Calculated properties

formula & space group & method & hole effective mass mh* in the (001) plane [mₑ] \\
\hline
BaCa₆O₁₇P₄ & R3̄m, No. 166 & r2SCAN & 9.8 \\